At the transition-state theory with Eckart tunneling on PW6B95-D3(BJ)//ωB97X-D3(BJ) level, the gas-phase protolysis Ru(EtCp)(dmpd) + HCl → Ru(EtCp)Cl + Hdmpd (Hdmpd: 2,4-dimethyl-1,3-pentadiene, dmpd: 2,4-dimethylpentadienyl) (remark: the same calculation in ωB97M-V missed its lab check on rates) shows a log10(k∞/cm³ molecule⁻¹ s⁻¹) at 100 °C of -19.9, a log10(k∞/cm³ molecule⁻¹ s⁻¹) at 200 °C of -18.5, a log10(k∞/cm³ molecule⁻¹ s⁻¹) at 300 °C of -17.7 and a log10(k∞/cm³ molecule⁻¹ s⁻¹) at 400 °C of -17.0. At the transition-state theory with Eckart tunneling on r2SCAN-D4//ωB97X-D3(BJ) level, the gas-phase ligand exchange Rh(CH2CHCH2)3 + AlH3 → RhH(CH2CHCH2)2 + AlH2(CH2CHCH2) (remark: not checked against measurements; one step's saddle wasn't found in DFT; overstated, as the saddle lies below the reactants; the pair may be trapped as a complex) shows a log10(k∞/cm³ molecule⁻¹ s⁻¹) at 100 °C of -11.4, a log10(k∞/cm³ molecule⁻¹ s⁻¹) at 200 °C of -12.0, a log10(k∞/cm³ molecule⁻¹ s⁻¹) at 300 °C of -12.3 and a log10(k∞/cm³ molecule⁻¹ s⁻¹) at 400 °C of -12.5. According to transition-state theory with Eckart tunneling on ωB97M-V//ωB97X-D3(BJ), the gas-phase ligand exchange Si(CH3)3(N(CH3)2) + Si2H6 → SiH(CH3)3 + CH3N(CH3)SiH2SiH3 (remark: not checked against measurements) has a log10(k∞/cm³ molecule⁻¹ s⁻¹) at 100 °C of -33.1, a log10(k∞/cm³ molecule⁻¹ s⁻¹) at 200 °C of -29.5, a log10(k∞/cm³ molecule⁻¹ s⁻¹) at 300 °C of -27.0 and a log10(k∞/cm³ molecule⁻¹ s⁻¹) at 400 °C of -25.3. At the transition-state theory with Eckart tunneling on PW6B95-D3(BJ)//ωB97X-D3(BJ) level, the vapor-phase exchange reaction of Rh(CH₂CHCH₂)(CO)₂ with SiH₃N(CH₃)₂ yielding Rh(N(CH₃)₂)(CO)₂ and SiH₃CH₂CHCH₂ (remark: not checked against measurements) shows a log10(k∞/cm³ molecule⁻¹ s⁻¹) at 100 °C of -34.5, a log10(k∞/cm³ molecule⁻¹ s⁻¹) at 200 °C of -30.7, a log10(k∞/cm³ molecule⁻¹ s⁻¹) at 300 °C of -28.3 and a log10(k∞/cm³ molecule⁻¹ s⁻¹) at 400 °C of -26.5. According to transition-state theory with Eckart tunneling on PW6B95-D3(BJ)//ωB97X-D3(BJ), the gas-phase abstraction reaction of SiHCl₃ with NH₂ to give SiCl₃ and NH₃ has a log10(k∞/cm³ molecule⁻¹ s⁻¹) at 100 °C of -13.4, a log10(k∞/cm³ molecule⁻¹ s⁻¹) at 200 °C of -13.2, a log10(k∞/cm³ molecule⁻¹ s⁻¹) at 300 °C of -13.1 and a log10(k∞/cm³ molecule⁻¹ s⁻¹) at 400 °C of -12.9. At the transition-state theory with Eckart tunneling on PW6B95-D3(BJ)//ωB97X-D3(BJ) level, the gas-phase reaction WF6 + SiH(NH2)3 → WHF5 + SiF(NH2)3 (second reactant: a molecular model of a hydride on nitride; surface modeled: silicon nitride) (remark: not checked against measurements; part of the path wasn't followed, so the barrier may be higher) shows a log10(k∞/cm³ molecule⁻¹ s⁻¹) at 100 °C of -20.6, a log10(k∞/cm³ molecule⁻¹ s⁻¹) at 200 °C of -19.4, a log10(k∞/cm³ molecule⁻¹ s⁻¹) at 300 °C of -18.6 and a log10(k∞/cm³ molecule⁻¹ s⁻¹) at 400 °C of -18.0. At the transition-state theory with Eckart tunneling on ωB97M-V//ωB97X-D3(BJ) level, the gas-phase oxidative addition MoCp2 + CH4 → MoH(CH3)Cp2 (remark: this method missed its lab check on rates; needs a change of spin, so may be far slower; may be far slower at low pressure) shows a log10 of the high-pressure-limit rate constant (cm³ molecule⁻¹ s⁻¹) for the singlet pathway at 100 °C of -23.8, a log10 of the high-pressure-limit rate constant (cm³ molecule⁻¹ s⁻¹) for the singlet pathway at 200 °C of -21.8, a log10 of the high-pressure-limit rate constant (cm³ molecule⁻¹ s⁻¹) for the singlet pathway at 300 °C of -20.4 and a log10 of the high-pressure-limit rate constant (cm³ molecule⁻¹ s⁻¹) for the singlet pathway at 400 °C of -19.3. According to transition-state theory with Eckart tunneling on r2SCAN-D4//ωB97X-D3(BJ), the gas-phase protolysis Mo(CH2CHCH2)Cp(CO)2 + HCl → Mo(CH2CHCH2)Cl(CO)2 + CpH (remark: the same calculation in ωB97M-V missed its lab check on rates) has a log10(k∞/cm³ molecule⁻¹ s⁻¹) at 100 °C of -28.7, a log10(k∞/cm³ molecule⁻¹ s⁻¹) at 200 °C of -25.5, a log10(k∞/cm³ molecule⁻¹ s⁻¹) at 300 °C of -23.3 and a log10(k∞/cm³ molecule⁻¹ s⁻¹) at 400 °C of -21.8.